[r²SCAN with HSE06 band edges] Ca3In2Si3O12 garnet, Va_In, Δμ at the growth limit of lowest defect ΔHf: defect formation energy at the valence band maximum (q = +2) = 4.83 eV, defect formation energy at the valence band maximum (q = +1) = 5.64 eV, defect formation energy at the valence band maximum (q = -2) = 9.72 eV, defect formation energy at the valence band maximum (q = -3) = 12.43 eV
[r²SCAN with HSE06 band edges] CdP2 (space group Pna21), O on P's site, site 4a at 0.01 0.73 0.15, in the growth that favours it most: defect formation energy at the valence band maximum (q = +1) = 1.37 eV, defect formation energy at the valence band maximum (q = 0) = 2.38 eV, defect formation energy at the valence band maximum (q = -1) = 3.40 eV
[r²SCAN with HSE06 band edges] Ca2B6O11 (space group P2_1/c, No. 14), Va_B, Wyckoff 4e, fractional coordinates (0.2, 0.24, 0.31), defect formation energy minimized over allowed chemical potentials (remark: further charges may be stable): defect formation energy at the valence band maximum (q = -3) = 13.16 eV
[r²SCAN+rVV10 with HSE06 band edges] RbAuBr4 (space group P2_1/c, No. 14), H_i, Δμ at the growth limit of lowest defect ΔHf (remark: further charges may be stable): defect formation energy at the valence band maximum (q = +1) = -0.18 eV, defect formation energy at the valence band maximum (q = -1) = 3.55 eV